Computed values

Q: What does r²SCAN give for a neutral Sc vacancy (next to 6 Ag, 2 Cu and 6 Sc) in Sc6Ag5Cu (Immm) (24-atom cell, from the pure elements)?
A: The E_f is 1.49 eV.

Q: What does vdW-DF-cx give for a neutral Ag vacancy (site 2 of 2) in MgAg6Bi (P-6m2) (24-atom cell, from the pure elements) (remark: doubtful: it includes the strain energy of another functional's geometry)?
A: The E_f is 0.67 eV.

Task: estimate the r²SCAN+SOC result for a neutral Cd interstitial in Ra2CdBi2 (Ibam) (30-atom cell, from the pure elements) (remark: doubtful: it includes the strain energy of another functional's geometry).
Answer: E_f 1.01 eV

Q: What does r²SCAN give for a neutral As_i center in In4Ga2PAs5 (P1) (supercell size: 36 atoms, reference: pure elements)?
A: The E_f is 2.81 eV.

Q: What does DFT-LDA give for a neutral Zn-on-Sn antisite in PtCuZn3Sn2 (P63/mmc) (42-atom cell, from the pure elements) (remark: doubtful: it includes the strain energy of another functional's geometry)?
A: The E_f is 0.43 eV.

Q: What does SevenNet-0 (machine-learned potential) give for a neutral Vac_Ru center (site 2 of 2) in Ti5Ru4Zn (P4/mmm) (supercell size: 40 atoms, reference: pure elements)?
A: The E_f is 2.25 eV.

Task: estimate the r²SCAN-L result for a neutral Ca_i center in Ca3Mg4La (P4/mmm) (supercell size: 32 atoms, reference: pure elements) (remark: doubtful: it includes the strain energy of another functional's geometry).
Answer: E_f 2.06 eV

Q: What does AM05 give for a neutral N interstitial in SrMg6Al2 (P4/mmm) (72-atom cell, from the pure elements) (remark: doubtful: it includes the strain energy of another functional's geometry)?
A: The E_f is -1.21 eV.

Task: estimate the GGA-PBEsol result for a neutral Ca_Rh center in Ca2RhN2 (I4/mmm) (supercell size: 25 atoms, reference: pure elements).
Answer: E_f 0.26 eV

Task: estimate the vdW-DF2 result for a neutral Vac_Rh center (site 2 of 4) in Ca2ScRh7P3 (I-4m2) (supercell size: 26 atoms, reference: pure elements) (remark: doubtful: it includes the strain energy of another functional's geometry).
Answer: E_f 0.80 eV

Task: estimate the GGA-PBEsol result for a neutral Zn_Cd center (site 2 of 3) in ordered Cd0.375Zn0.625Se (Pmm2) (supercell size: 32 atoms, reference: pure elements).
Answer: E_f -0.22 eV

Task: estimate the r²SCAN result for a neutral Vac_Co center in Sr2RhCoSi2 (P-4m2) (supercell size: 24 atoms, reference: pure elements).
Answer: E_f 1.86 eV

Q: What does DFT-LDA give for a neutral Vac_Mo center (site 2 of 2) in TiMo2Se2Te4 (P3m1) (supercell size: 36 atoms, reference: pure elements) (remark: doubtful: it includes the strain energy of another functional's geometry)?
A: The E_f is 2.90 eV.

Task: estimate the DFT-LDA result for a neutral As_i center in ordered In0.75Al0.25As (R3m) (supercell size: 48 atoms, reference: pure elements) (remark: doubtful: it includes the strain energy of another functional's geometry).
Answer: E_f 1.87 eV

Q: What does PET-OMat-S (machine-learned potential) give for a neutral Pd_Ti center in Ti4PdS8 (I-4m2) (supercell size: 26 atoms, reference: pure elements)?
A: The E_f is 3.20 eV.

Q: What does r²SCAN give for a neutral W-on-Mn antisite (8-fold site) in Ti2WMn3 (P4/mmm) (24-atom cell, from the pure elements)?
A: The E_f is 0.98 eV.